Compound, System, Functional, Remark, Result
CH2C(O)O* on Mo(110), -, rev-vdW-DF2, -, nearest surface Mo distance from adsorbate C 2.42 angstrom; nearest surface Mo distance from adsorbate O 2.17 angstrom; C–H bond length in the adsorbate 1.09 angstrom; C–C bond length in the adsorbate 1.39 angstrom; C–O bond length in the adsorbate 1.35 angstrom
"tricarbonyl(1,3-cyclohexadiene)ruthenium adsorbed on bare β-Mo2N(001)", "coverage 0.69 per nm², intact", vdW-DF2, "the surface is metastable, as it has a lower form; at best metastable, as a reacted form is lower in r2SCAN+rVV10", minimum C-Mo distance between adsorbate C and surface Mo 2.14 angstrom